{"formula": "SmPaSe4", "sg": "C2/m", "xc": "r²SCAN+rVV10", "avg. Bader charge (Sm) [e]": 1.87, "avg. Bader charge (Pa) [e]": 2.17, "avg. Bader charge (Se) [e]": -1.01}
{"formula": "C17H16N2O", "sg": "P1", "xc": "r²SCAN+rVV10", "avg. Bader charge (C) [e]": 0.11, "avg. Bader charge (H) [e]": 0.11, "avg. Bader charge (O) [e]": -1.16, "avg. Bader charge (N) [e]": -1.19}
{"formula": "Ba5Ga6", "sg": "P63/mcm", "xc": "r2SCAN meta-GGA", "avg. Bader charge (Ba) [e]": 1.01, "avg. Bader charge (Ga) [e]": -0.81}
{"formula": "K3AcSb2O6", "sg": "P-3m1", "xc": "r2SCAN meta-GGA", "avg. Bader charge (K) [e]": 0.85, "avg. Bader charge (Ac) [e]": 2.31, "avg. Bader charge (Sb) [e]": 1.72, "avg. Bader charge (O) [e]": -1.38}
{"formula": "Tl3NdPm2S6", "sg": "C2/m", "xc": "r²SCAN+rVV10", "avg. Bader charge (Tl) [e]": 0.61, "avg. Bader charge (Nd) [e]": 1.94, "avg. Bader charge (Pm) [e]": 1.93, "avg. Bader charge (S) [e]": -1.27}
{"formula": "CaHf(PO4)2", "sg": "C2/m", "xc": "r2SCAN meta-GGA", "avg. Bader charge (Ca) [e]": 1.70, "avg. Bader charge (Hf) [e]": 2.83, "avg. Bader charge (P) [e]": 3.89, "avg. Bader charge (O) [e]": -1.54}
{"formula": "Bi12CoO20 sillenite", "xc": "r²SCAN+U", "avg. Bader charge (Bi) [e]": 1.89, "avg. Bader charge (Co) [e]": 1.71, "avg. Bader charge (O) [e]": -1.22}
{"formula": "C7H10O6", "sg": "P21", "xc": "r²SCAN+rVV10", "avg. Bader charge (C) [e]": 0.74, "avg. Bader charge (H) [e]": 0.19, "avg. Bader charge (O) [e]": -1.19}
{"formula": "Ca5YZn6", "sg": "Cmmm", "xc": "r2SCAN meta-GGA", "avg. Bader charge (Ca) [e]": 1.29, "avg. Bader charge (Y) [e]": 1.45, "avg. Bader charge (Zn) [e]": -1.32}
{"formula": "Er2Co(SO4)2(TeO3)2", "sg": "P-1", "xc": "r²SCAN+U", "avg. Bader charge (Er) [e]": 2.32, "avg. Bader charge (Co) [e]": 1.44, "avg. Bader charge (Te) [e]": 2.41, "avg. Bader charge (S) [e]": 4.10, "avg. Bader charge (O) [e]": -1.36}
{"formula": "ordered MnCo2Ge0.25Si0.75", "sg": "R-3m", "xc": "r2SCAN meta-GGA", "avg. Bader charge (Mn) [e]": 0.61, "avg. Bader charge (Co) [e]": -0.35, "avg. Bader charge (Ge) [e]": -0.08, "avg. Bader charge (Si) [e]": 0.13}
{"formula": "TaMnRuPt", "sg": "Pmmm", "xc": "r2SCAN meta-GGA", "avg. Bader charge (Ta) [e]": 1.41, "avg. Bader charge (Mn) [e]": 0.71, "avg. Bader charge (Ru) [e]": -0.72, "avg. Bader charge (Pt) [e]": -1.40}
{"formula": "FeRh4ZnAl2", "sg": "P4/mmm", "xc": "r2SCAN meta-GGA", "avg. Bader charge (Fe) [e]": 0.75, "avg. Bader charge (Rh) [e]": -1.30, "avg. Bader charge (Zn) [e]": 0.46, "avg. Bader charge (Al) [e]": 2.00}
{"formula": "LiReO3", "sg": "R3c", "xc": "r2SCAN meta-GGA", "avg. Bader charge (Li) [e]": 0.91, "avg. Bader charge (Re) [e]": 2.60, "avg. Bader charge (O) [e]": -1.17}
{"formula": "Ru2AuAl3", "sg": "Cmmm", "xc": "r2SCAN meta-GGA", "avg. Bader charge (Ru) [e]": -2.19, "avg. Bader charge (Au) [e]": -1.78, "avg. Bader charge (Al) [e]": 2.05}
{"formula": "CaMg6In2", "sg": "P4/mmm", "xc": "r2SCAN meta-GGA", "avg. Bader charge (Ca) [e]": 1.40, "avg. Bader charge (Mg) [e]": 0.48, "avg. Bader charge (In) [e]": -2.16}
{"formula": "rhodium vanadate", "sg": "I41md", "xc": "r2SCAN meta-GGA", "avg. Bader charge (Rh) [e]": 1.57, "avg. Bader charge (V) [e]": 2.31, "avg. Bader charge (O) [e]": -0.97}
{"formula": "Hf2ZrCu", "sg": "P4/mmm", "xc": "r2SCAN meta-GGA", "avg. Bader charge (Hf) [e]": 0.40, "avg. Bader charge (Zr) [e]": 0.49, "avg. Bader charge (Cu) [e]": -1.29}
{"formula": "Ca2Pt4ZnSi3", "sg": "P-4m2", "xc": "r2SCAN meta-GGA", "avg. Bader charge (Ca) [e]": 1.45, "avg. Bader charge (Pt) [e]": -1.52, "avg. Bader charge (Zn) [e]": 0.44, "avg. Bader charge (Si) [e]": 0.91}
{"formula": "Y6SnS4", "sg": "Cmcm", "xc": "r2SCAN meta-GGA", "avg. Bader charge (Y) [e]": 1.55, "avg. Bader charge (Sn) [e]": -2.26, "avg. Bader charge (S) [e]": -1.74}
{"formula": "Y4SiSe3", "sg": "Pm-3m", "xc": "r2SCAN meta-GGA", "avg. Bader charge (Y) [e]": 1.73, "avg. Bader charge (Si) [e]": -2.11, "avg. Bader charge (Se) [e]": -1.60}
{"formula": "Ta2AgAl3", "sg": "P63/mmc", "xc": "r2SCAN meta-GGA", "avg. Bader charge (Ta) [e]": 0.32, "avg. Bader charge (Ag) [e]": -2.29}
{"formula": "Na4USe5", "sg": "I4/m", "xc": "r²SCAN+rVV10", "avg. Bader charge (Na) [e]": 0.85, "avg. Bader charge (U) [e]": 2.01, "avg. Bader charge (Se) [e]": -1.08}
{"formula": "Pr2Zn3Ge6", "sg": "Cmcm", "xc": "r2SCAN meta-GGA", "avg. Bader charge (Pr) [e]": 1.49, "avg. Bader charge (Zn) [e]": 0.11, "avg. Bader charge (Ge) [e]": -0.55}
{"formula": "Mg3MnN4", "sg": "Pmn21", "xc": "r2SCAN meta-GGA", "avg. Bader charge (Mg) [e]": 1.70, "avg. Bader charge (Mn) [e]": 1.68, "avg. Bader charge (N) [e]": -1.69}
{"formula": "TaVSi", "sg": "P4/nmm", "xc": "r2SCAN meta-GGA", "avg. Bader charge (Ta) [e]": 0.91, "avg. Bader charge (V) [e]": 0.63, "avg. Bader charge (Si) [e]": -1.54}
{"formula": "Li2AgLaBr6", "sg": "R3", "xc": "r²SCAN+rVV10", "avg. Bader charge (Li) [e]": 0.91, "avg. Bader charge (Ag) [e]": 0.55, "avg. Bader charge (La) [e]": 2.02, "avg. Bader charge (Br) [e]": -0.73}
{"formula": "MgTi2Rh5B2", "sg": "P4/mbm", "xc": "r2SCAN meta-GGA", "avg. Bader charge (Mg) [e]": 1.58, "avg. Bader charge (Ti) [e]": 1.54, "avg. Bader charge (Rh) [e]": -0.92, "avg. Bader charge (B) [e]": -0.03}
{"formula": "Mg3NbPt12", "sg": "P4/mmm", "xc": "r2SCAN meta-GGA", "avg. Bader charge (Mg) [e]": 1.66, "avg. Bader charge (Nb) [e]": 1.75, "avg. Bader charge (Pt) [e]": -0.56}
{"formula": "P2Te", "sg": "C2/m", "xc": "r²SCAN+rVV10", "avg. Bader charge (P) [e]": -0.03, "avg. Bader charge (Te) [e]": 0.06}
{"formula": "zinc metastannate", "sg": "R-3c", "xc": "r2SCAN meta-GGA", "avg. Bader charge (Zn) [e]": 1.32, "avg. Bader charge (Sn) [e]": 2.61, "avg. Bader charge (O) [e]": -1.31}
{"formula": "NaUF5·H2O", "sg": "P21/c", "xc": "r²SCAN+U", "avg. Bader charge (Na) [e]": 0.91, "avg. Bader charge (U) [e]": 2.93, "avg. Bader charge (O) [e]": -1.24, "avg. Bader charge (H) [e]": 0.62, "avg. Bader charge (F) [e]": -0.77}